1. Zr<sub>3</sub>Ni<sub>2</sub>AuZn<sub>3</sub> (P-62m, #189): r2SCAN meta-GGA permittivity at 633 nm (ε1) 3.0, permittivity at 633 nm (ε2) 35
2. DyMn<sub>6</sub>Ge<sub>6</sub> (P6/mmm, #191): r2SCAN meta-GGA permittivity at 633 nm (ε1) 3.9, permittivity at 633 nm (ε2) 25
3. Sr<sub>2</sub>ScRh<sub>4</sub>Sn<sub>3</sub> (P-4m2, #115): r2SCAN meta-GGA permittivity at 633 nm (ε1) 1.6, permittivity at 633 nm (ε2) 14
4. CaYAuZn (P4mm): r2SCAN meta-GGA permittivity at 633 nm (ε1) -6.1, permittivity at 633 nm (ε2) 7.9
5. Ni7Sn3 (C2/m): r2SCAN meta-GGA permittivity at 633 nm (ε1) -7.1, permittivity at 633 nm (ε2) 16
6. LaRh<sub>3</sub>Pd<sub>2</sub> (P6/mmm, #191): r2SCAN meta-GGA permittivity at 633 nm (ε1) -11, permittivity at 633 nm (ε2) 23
7. Ga (Cmcm, #63): r2SCAN meta-GGA permittivity at 633 nm (ε1) -35, permittivity at 633 nm (ε2) 47
8. La<sub>3</sub>Ni<sub>7</sub>Ru<sub>2</sub> (R-3m, #166): r2SCAN meta-GGA permittivity at 633 nm (ε1) -2.7, permittivity at 633 nm (ε2) 28
9. LaPtCuSi<sub>2</sub> (I-4m2, #119): r2SCAN meta-GGA permittivity at 633 nm (ε1) 1.4, permittivity at 633 nm (ε2) 12
10. LaMg2Ni3 (P6/mmm): r2SCAN meta-GGA permittivity at 633 nm (ε1) 1.7, permittivity at 633 nm (ε2) 16
11. Pd<sub>5</sub>Pt<sub>2</sub>Zn<sub>4</sub> (C2/m, #12): r2SCAN meta-GGA permittivity at 633 nm (ε1) -7.8, permittivity at 633 nm (ε2) 18
12. hexagonal close-packed Ir: r2SCAN meta-GGA permittivity at 633 nm (ε1) -7.1, permittivity at 633 nm (ε2) 29
13. HfZr3C4 (Pm-3m): r2SCAN meta-GGA permittivity at 633 nm (ε1) 3.5, permittivity at 633 nm (ε2) 15
14. Hf<sub>2</sub>Au (I4/mmm, #139): r2SCAN meta-GGA permittivity at 633 nm (ε1) 3.5, permittivity at 633 nm (ε2) 20
15. La<sub>2</sub>MnAgC (P4/mmm, #123): r2SCAN meta-GGA permittivity at 633 nm (ε1) 3.4, permittivity at 633 nm (ε2) 14
16. CaLa2ScBi4 (P2/m): r2SCAN+rVV10 permittivity at 633 nm (ε1) 5.3, permittivity at 633 nm (ε2) 8.1